Computed values

At the DFT-PBEsol level, the (010) surface plane of BaSbBr [No. 43] (12.8 Å film) shows an ionisation energy of 3.5 eV. According to DFT (LDA), the (0001) surface plane of beta-trisilicon tetranitride [No. 176] (7.3 Å film) has an ionisation energy of 6.0 eV. At the RPBE level, the (11-20) surface plane of Sn2CGe [No. 160] (7.9 Å film) shows an ionisation energy of 4.1 eV. According to optB88-vdW, the (110) surface plane of GaK3P2 [No. 15] (7.3 Å film) has an ionisation energy of 3.6 eV. At the DFT-PBE level, the (010) surface of SnGeO4 [P21/c] (4.7 Å film) shows an ionisation energy of 8.2 eV. According to HSE06@PBE, a sheet of BiSbTe3 [R3m] (3 layers) (remark: doubtful) has an ionisation energy of 4.7 eV. At the DFT-PBEsol level, the (111) surface plane of diamond-cubic germanium [No. 227] (16.6 Å film, hydrogen-capped) shows an ionisation energy of 4.4 eV. According to DFT (r2SCAN), the (10-10) surface plane of wurtzite Si0.5Ge0.5 [No. 186] (16.9 Å film, hydrogen-capped) has an ionisation energy of 4.4 eV. At the HSE06@PBE level, a (001) slab of zirconium oxide (about 8 Å thick, with Sn for the outermost Zr) shows an ionisation energy of 7.4 eV. According to HSE06@PBE, the (11-20) surface plane of sodium bismuth disulfide [No. 166] (8.0 Å film) has an ionisation energy of 5.2 eV. According to DFT (LDA), the (11-20) surface plane of ordered Sc0.5Al0.5N [No. 156] (8.3 Å film) has an ionisation energy of 4.6 eV. At the DFT-PBEsol level, the (100) surface plane of AlLaCaO4 [No. 107] (9.3 Å film) shows an ionisation energy of 4.4 eV. At the r2SCAN+D3(BJ) level, a 2D slab of ordered InSe0.75S0.25 [No. 8] (1 layer) (remark: doubtful) shows an ionisation energy of 6.3 eV. According to HSE06+D3(BJ), the (10-10) surface plane of wurtzite boron monophosphide [No. 186] (5.5 Å film) has an ionisation energy of 5.9 eV. According to HSE06@PBE, the (100) surface plane of AlGa2Sb3 [No. 119] (6.6 Å film) has an ionisation energy of 5.0 eV. At the DFT (r2SCAN) level, the (11-20) surface of In2GaAs3 [P3m1] (6.3 Å film) shows an ionisation energy of 5.2 eV.